| compound | method | remark | thermochemical threshold at 0 K [eV] |
|---|---|---|---|
| the gas-phase ion-pair formation e⁻ + NbEtF4 → NbEtF3⁺ + F⁻ + e⁻ | CCSD(T)//ωB97X-D3(BJ) | not checked against measurements | 9.38 |
| gas-phase dissociative ionization e⁻ + ScH(OiPr)2 → Sc(OiPr)2 + H⁺ + 2 e⁻ | PBE0-D3(BJ)//ωB97X-D3(BJ) | not checked against measurements | 16.54 |